Computed values

1. Ca2Ir2GaSi (calcium iridium gallium silicide) (#99): r2SCAN resistivity at 300 K 34.5 μΩ cm
2. In2GaTe3 (indium gallium telluride) (#164), (0001) in-plane biaxial strain of -1%: r2SCAN resistivity at 300 K 31.8 μΩ cm
3. Au4Cu (I4/mmm): r2SCAN resistivity at 300 K 3.3 μΩ cm
4. Ta-Nb-Mo compound TaNbMo2 (#6): PBEsol resistivity at 300 K 5.5 μΩ cm
5. Ta-W-Mo compound TaWMo2 (#65): r2SCAN resistivity at 300 K 4.7 μΩ cm
6. Sr-Sc-Ag compound Sr2ScAg3 (#123): r2SCAN resistivity at 300 K 25.9 μΩ cm
7. Sc3TiN4 (scandium titanium nitride) (#65): r2SCAN resistivity at 300 K 14.9 μΩ cm
8. CNTa2V2 (#6): PBEsol resistivity at 300 K 19.9 μΩ cm